Q: What does r2SCAN+rVV10 shifted to the HSE06 gap give for Cl6Fr2Re (Fm-3m)?
A: The refractive index at long wavelengths is 1.84, the electronic permittivity is 3.39, the refractive index at 589 nm is 1.89, the Abbe number is 24, the onset of direct absorption at 1 per μm is 3.23 eV and the calculated onset above band gap is 0.21 eV.

Task: estimate the r2SCAN shifted to the HSE06 gap result for K4O7Ta2 (C2/m).
Answer: refractive index at long wavelengths 1.67, electronic permittivity 2.77, refractive index at 589 nm 1.69, birefringence at long wavelengths 0.070, birefringence at 589 nm 0.073 and Abbe number 43